Computed values

When the (010) surface plane of Rb2LiVS4 (No. 70) (16.3 Å thick layer) is calculated with HSE06, the theoretical smallest direct gap is 2.133 eV.